Calculated properties

| compound | symmetry | system | theory | remark | result |
|---|---|---|---|---|---|
| Fe3Pt6Ni2Ag | C2/m, No. 12 | - | WC | - | electronic DOS in a window of about ±0.4 eV centered on the Fermi energy 0.875 states/eV per atom; degree of spin polarisation around EF -51.58 %; maximum site-projected spin moment 3.255 μ_B |
| Ti3CrN4 | Pm-3m, No. 221 | Cl_N center (next to 6 Ti), 12.5% Cl-doped | r2SCAN | - | electronic DOS in a window of about ±0.4 eV centered on the Fermi energy 0.280 states/eV per atom; degree of spin polarisation around EF -5.76 %; cell spin magnetic moment 5.766 μ_B; maximum site-projected spin moment 2.985 μ_B |
| HfTi2NbN4 | C2/m, No. 12 | Zr_Hf center, 16.7% Zr-doped | PBEsol | - | electronic DOS in a window of about ±0.4 eV centered on the Fermi energy 0.388 states/eV per atom |
| Sr2Hf2Pb2Bi | Cc, No. 9 | - | PBE | - | electronic DOS in a window of about ±0.4 eV centered on the Fermi energy 0.732 states/eV per atom |
| CoAl3 | P4/mmm, No. 123 | Vac_Co⁰ center, 32 atoms per supercell | PBE | - | electronic DOS in a window of about ±0.4 eV centered on the Fermi energy 0.493 states/eV per atom |
| PdAu | R-3m | Ag substituting for Au, under +0.8% of biaxial strain in the (0001) plane ({111} on the underlying cubic axes), 25% Ag | PBE | doubtful | electronic DOS in a window of about ±0.4 eV centered on the Fermi energy 0.610 states/eV per atom |
| Pt2Al3 | P-3m1, No. 164 | O_i⁰ center, 30-atom supercell at -0.8% (0001) epitaxial strain | r2SCAN | - | electronic DOS in a window of about ±0.4 eV centered on the Fermi energy 0.193 states/eV per atom |
| Mo6GaAl | Pm-3 | Zn substituting for Ga, 1 in 4 | PBEsol | - | electronic DOS in a window of about ±0.4 eV centered on the Fermi energy 0.427 states/eV per atom |